Computed values

## gaseous LuMe⁺, doublet, cation of: methyllutetium
ωB97X-D3(BJ) results
d(Lu–C): 2.171 Å